Simulation summary

crystal	space group	case	method	shortest Ni–S separation, defect charge +2 [Å]	shortest Ni–S separation, defect charge +1 [Å]	shortest Ni–S separation, defect charge 0 [Å]
S3SeZn4	P-43m	Ni interstitial defect, chemically ordered alloy	DFT (r2SCAN)	2.58	2.22	2.23